| Compound | System | Functional | WBI of the Ga–As bond to the leaving group | IAO partial charge of the central Ga [e] | IAO charge on the leaving As [e] |
|---|---|---|---|---|---|
| second intermediate in the aqueous oxidation of the Ga-As bond of Ga(OH)2(H2O)-AsH2 (a cluster model of GaAs) by H2O2 | 3 further explicit waters, etchant at 1 mol/L, multistep oxidation; at this point: with the bond whole and no new group other than water on the metal after the oxidant has split | ωB97M-V/SMD//B3LYP-D4 | 0.64 | 1.19 | 0.84 |